LDA+SOC run on Nb2W2S7Se in Pm (remark: doubtful: it includes the strain energy of another functional's geometry) finished: enthalpy of formation = -1.04 eV/atom